Calculated properties

MgS3 (Fdd2)
functional: r²SCAN
high-frequency dielectric constant: 5.97
lowest optical phonon frequency ω_opt(Γ): 58 cm^-1
maximum phonon frequency ω_max at Γ (with NAC): 456 cm^-1

indium vanadate (No. 141)
functional: r²SCAN
high-frequency dielectric constant: 4.44
frequency of the lowest-lying optical mode: 47 cm^-1
maximum phonon frequency ω_max at Γ (with NAC): 953 cm^-1
Reststrahlen band width (Re ε < 0) within 770–1250 cm⁻¹: 156 cm^-1